Within DFT-r2SCAN, amorphous cobalt-zirconium (87 at.% Co and 13 at.% Zr) (remark: a learned potential made the glass; some cells are partly ordered) is found to have a harmonic phonon specific heat at 100 K of 0.231 J/g·K, a harmonic phonon specific heat at 150 K of 0.302 J/g·K, a harmonic phonon specific heat at 200 K of 0.337 J/g·K, a harmonic phonon specific heat at 250 K of 0.356 J/g·K, a harmonic phonon specific heat at 300 K of 0.367 J/g·K and a harmonic phonon specific heat at 400 K of 0.379 J/g·K.
amorphous Si25.3Al15.5O29.6N29.6 was studied in r2SCAN+rVV10 (remark: a learned potential made the glass), where its harmonic phonon specific heat at 500 K equals 0.978 J/g·K and its harmonic phonon specific heat at 600 K equals 1.04 J/g·K.
Within r2SCAN+rVV10, amorphous La-Ti-Al-Hf-O (cation ratio La:Ti:Al:Hf = 59:28:8:5) (remark: a learned potential made the glass) is found to have a harmonic phonon specific heat at 500 K of 0.452 J/g·K and a harmonic phonon specific heat at 600 K of 0.465 J/g·K.
amorphous phosphorus-tellurium-selenium (5 at.% P, 25 at.% Te and 70 at.% Se) was studied in r2SCAN+rVV10 (remark: a learned potential made the glass), where its harmonic phonon specific heat at 500 K equals 0.276 J/g·K and its harmonic phonon specific heat at 600 K equals 0.278 J/g·K.
Within r2SCAN+rVV10, amorphous Si-P-K-O (cation ratio Si:P:K = 67:28:5) (remark: a learned potential made the glass; the cells have voids) is found to have a harmonic phonon specific heat at 100 K of 0.276 J/g·K, a harmonic phonon specific heat at 150 K of 0.420 J/g·K, a harmonic phonon specific heat at 200 K of 0.541 J/g·K, a harmonic phonon specific heat at 250 K of 0.644 J/g·K, a harmonic phonon specific heat at 300 K of 0.730 J/g·K and a harmonic phonon specific heat at 400 K of 0.863 J/g·K.
amorphous Si63Al15Sr12Li10 oxide was studied in r2SCAN+rVV10 (remark: a learned potential made the glass), where its harmonic phonon specific heat at 500 K equals 0.901 J/g·K and its harmonic phonon specific heat at 600 K equals 0.954 J/g·K.
amorphous Al22Hf11.4La5.9O52.8N7.9 was studied in r2SCAN+rVV10 (remark: a learned potential made the glass), where its harmonic phonon specific heat at 100 K equals 0.150 J/g·K, its harmonic phonon specific heat at 150 K equals 0.233 J/g·K, its harmonic phonon specific heat at 200 K equals 0.303 J/g·K, its harmonic phonon specific heat at 250 K equals 0.358 J/g·K, its harmonic phonon specific heat at 300 K equals 0.400 J/g·K and its harmonic phonon specific heat at 400 K equals 0.456 J/g·K.
Within r2SCAN+rVV10, amorphous gallium-antimony-tellurium (8 at.% Ga, 48 at.% Sb and 44 at.% Te) (remark: a learned potential made the glass) is found to have a harmonic phonon specific heat at 100 K of 0.171 J/g·K, a harmonic phonon specific heat at 150 K of 0.189 J/g·K, a harmonic phonon specific heat at 200 K of 0.197 J/g·K, a harmonic phonon specific heat at 250 K of 0.200 J/g·K, a harmonic phonon specific heat at 300 K of 0.202 J/g·K and a harmonic phonon specific heat at 400 K of 0.205 J/g·K.
amorphous tin-arsenic-tellurium-selenium (14 at.% Sn, 5 at.% As, 9 at.% Te and 72 at.% Se) was studied in r2SCAN+rVV10 (remark: a learned potential made the glass), where its harmonic phonon specific heat at 500 K equals 0.277 J/g·K and its harmonic phonon specific heat at 600 K equals 0.278 J/g·K.
Within r2SCAN+rVV10, amorphous Ga60Sn40 oxide (remark: a learned potential made the glass) is found to have a harmonic phonon specific heat at 500 K of 0.512 J/g·K and a harmonic phonon specific heat at 600 K of 0.530 J/g·K.
Within DFT-r2SCAN, amorphous B40Mo37W13N10 (remark: a learned potential made the glass) is found to have a harmonic phonon specific heat at 100 K of 0.130 J/g·K, a harmonic phonon specific heat at 150 K of 0.188 J/g·K, a harmonic phonon specific heat at 200 K of 0.231 J/g·K, a harmonic phonon specific heat at 250 K of 0.265 J/g·K, a harmonic phonon specific heat at 300 K of 0.289 J/g·K and a harmonic phonon specific heat at 400 K of 0.321 J/g·K.
Within r2SCAN+rVV10, amorphous Si-P-Ca-O (cation ratio Si:P:Ca = 71:18:11) (remark: a learned potential made the glass) is found to have a harmonic phonon specific heat at 500 K of 0.950 J/g·K and a harmonic phonon specific heat at 600 K of 1.01 J/g·K.
amorphous germanium-arsenic-selenium (20 at.% Ge, 46 at.% As and 34 at.% Se) was studied in r2SCAN+rVV10 (remark: a learned potential made the glass), where its harmonic phonon specific heat at 500 K equals 0.322 J/g·K and its harmonic phonon specific heat at 600 K equals 0.324 J/g·K.
Within r2SCAN+rVV10, amorphous Hf-Al-Ta-O (cation ratio Hf:Al:Ta = 58:25:17) (remark: a learned potential made the glass) is found to have a harmonic phonon specific heat at 500 K of 0.375 J/g·K and a harmonic phonon specific heat at 600 K of 0.390 J/g·K.
Within DFT-r2SCAN, amorphous Ni7B3 (remark: a learned potential made the glass) is found to have a harmonic phonon specific heat at 500 K of 0.523 J/g·K and a harmonic phonon specific heat at 600 K of 0.534 J/g·K.
Within r2SCAN+rVV10, amorphous Zr-La-Si-Ti-O (cation ratio Zr:La:Si:Ti = 36:26:26:12) (remark: a learned potential made the glass) is found to have a harmonic phonon specific heat at 500 K of 0.557 J/g·K and a harmonic phonon specific heat at 600 K of 0.579 J/g·K.
Within r2SCAN+rVV10, amorphous Mg-doped In2O3 (15 cation % Mg) (remark: a learned potential made the glass) is found to have a harmonic phonon specific heat at 500 K of 0.445 J/g·K and a harmonic phonon specific heat at 600 K of 0.457 J/g·K.
amorphous W-doped ZnO (20 cation % W) was studied in r2SCAN+rVV10 (remark: a learned potential made the glass), where its harmonic phonon specific heat at 100 K equals 0.206 J/g·K, its harmonic phonon specific heat at 150 K equals 0.285 J/g·K, its harmonic phonon specific heat at 200 K equals 0.343 J/g·K, its harmonic phonon specific heat at 250 K equals 0.386 J/g·K, its harmonic phonon specific heat at 300 K equals 0.418 J/g·K and its harmonic phonon specific heat at 400 K equals 0.459 J/g·K.
amorphous germanium-tellurium-selenium (22 at.% Ge, 25 at.% Te and 53 at.% Se) was studied in r2SCAN+rVV10 (remark: a learned potential made the glass), where its harmonic phonon specific heat at 100 K equals 0.199 J/g·K, its harmonic phonon specific heat at 150 K equals 0.233 J/g·K, its harmonic phonon specific heat at 200 K equals 0.250 J/g·K, its harmonic phonon specific heat at 250 K equals 0.259 J/g·K, its harmonic phonon specific heat at 300 K equals 0.265 J/g·K and its harmonic phonon specific heat at 400 K equals 0.270 J/g·K.
Within r2SCAN+rVV10, amorphous Zr-Si-Ba-O (cation ratio Zr:Si:Ba = 63:23:14) (remark: a learned potential made the glass) is found to have a harmonic phonon specific heat at 100 K of 0.189 J/g·K, a harmonic phonon specific heat at 150 K of 0.286 J/g·K, a harmonic phonon specific heat at 200 K of 0.361 J/g·K, a harmonic phonon specific heat at 250 K of 0.418 J/g·K, a harmonic phonon specific heat at 300 K of 0.460 J/g·K and a harmonic phonon specific heat at 400 K of 0.517 J/g·K.
Within r2SCAN+rVV10, amorphous tin-germanium-selenium (5 at.% Sn, 19 at.% Ge and 76 at.% Se) (remark: a learned potential made the glass) is found to have a harmonic phonon specific heat at 500 K of 0.306 J/g·K and a harmonic phonon specific heat at 600 K of 0.308 J/g·K.
amorphous Si-doped Al2O3 (10 cation % Si) was studied in r2SCAN+rVV10 (remark: a learned potential made the glass), where its harmonic phonon specific heat at 500 K equals 1.01 J/g·K and its harmonic phonon specific heat at 600 K equals 1.07 J/g·K.
amorphous molybdenum-nickel (65 at.% Mo and 35 at.% Ni) was studied in DFT-r2SCAN (remark: a learned potential made the glass), where its harmonic phonon specific heat at 500 K equals 0.294 J/g·K and its harmonic phonon specific heat at 600 K equals 0.296 J/g·K.
amorphous IGZO (Ga:In:Zn = 36:32:32) was studied in r2SCAN+rVV10 (remark: a learned potential made the glass), where its harmonic phonon specific heat at 100 K equals 0.199 J/g·K, its harmonic phonon specific heat at 150 K equals 0.286 J/g·K, its harmonic phonon specific heat at 200 K equals 0.352 J/g·K, its harmonic phonon specific heat at 250 K equals 0.401 J/g·K, its harmonic phonon specific heat at 300 K equals 0.436 J/g·K and its harmonic phonon specific heat at 400 K equals 0.481 J/g·K.
Within r2SCAN+rVV10, amorphous Hf-Y-Zr-Al-O (cation ratio Hf:Y:Zr:Al = 31:29:26:14) (remark: a learned potential made the glass) is found to have a harmonic phonon specific heat at 100 K of 0.154 J/g·K, a harmonic phonon specific heat at 150 K of 0.237 J/g·K, a harmonic phonon specific heat at 200 K of 0.301 J/g·K, a harmonic phonon specific heat at 250 K of 0.349 J/g·K, a harmonic phonon specific heat at 300 K of 0.384 J/g·K and a harmonic phonon specific heat at 400 K of 0.428 J/g·K.
amorphous As2Se3 was studied in r2SCAN+rVV10 (remark: a learned potential made the glass), where its harmonic phonon specific heat at 500 K equals 0.317 J/g·K and its harmonic phonon specific heat at 600 K equals 0.318 J/g·K.
amorphous Ca-B-Al-O (cation ratio Ca:B:Al = 36:35:29) was studied in r2SCAN+rVV10 (remark: a learned potential made the glass), where its harmonic phonon specific heat at 100 K equals 0.310 J/g·K, its harmonic phonon specific heat at 150 K equals 0.473 J/g·K, its harmonic phonon specific heat at 200 K equals 0.602 J/g·K, its harmonic phonon specific heat at 250 K equals 0.705 J/g·K, its harmonic phonon specific heat at 300 K equals 0.789 J/g·K and its harmonic phonon specific heat at 400 K equals 0.912 J/g·K.
amorphous Ta-Bi-Si-O (cation ratio Ta:Bi:Si = 67:17:16) was studied in r2SCAN+rVV10 (remark: a learned potential made the glass), where its harmonic phonon specific heat at 100 K equals 0.134 J/g·K, its harmonic phonon specific heat at 150 K equals 0.193 J/g·K, its harmonic phonon specific heat at 200 K equals 0.238 J/g·K, its harmonic phonon specific heat at 250 K equals 0.273 J/g·K, its harmonic phonon specific heat at 300 K equals 0.300 J/g·K and its harmonic phonon specific heat at 400 K equals 0.336 J/g·K.
Within r2SCAN+rVV10, amorphous Si25.9O59.2Na14.9 (remark: a learned potential made the glass) is found to have a harmonic phonon specific heat at 100 K of 0.341 J/g·K, a harmonic phonon specific heat at 150 K of 0.502 J/g·K, a harmonic phonon specific heat at 200 K of 0.627 J/g·K, a harmonic phonon specific heat at 250 K of 0.727 J/g·K, a harmonic phonon specific heat at 300 K of 0.808 J/g·K and a harmonic phonon specific heat at 400 K of 0.930 J/g·K.
amorphous W-Pb-Te-O (cation ratio W:Pb:Te = 40:22:38) was studied in r2SCAN+rVV10 (remark: a learned potential made the glass), where its harmonic phonon specific heat at 100 K equals 0.157 J/g·K, its harmonic phonon specific heat at 150 K equals 0.210 J/g·K, its harmonic phonon specific heat at 200 K equals 0.248 J/g·K, its harmonic phonon specific heat at 250 K equals 0.278 J/g·K, its harmonic phonon specific heat at 300 K equals 0.300 J/g·K and its harmonic phonon specific heat at 400 K equals 0.330 J/g·K.
Within r2SCAN+rVV10, amorphous Si64Mg29Al7 oxide (remark: a learned potential made the glass) is found to have a harmonic phonon specific heat at 500 K of 1.00 J/g·K and a harmonic phonon specific heat at 600 K of 1.06 J/g·K.
amorphous Al-Ti-O (cation ratio Al:Ti = 69:31) was studied in r2SCAN+rVV10 (remark: a learned potential made the glass), where its harmonic phonon specific heat at 500 K equals 0.934 J/g·K and its harmonic phonon specific heat at 600 K equals 0.980 J/g·K.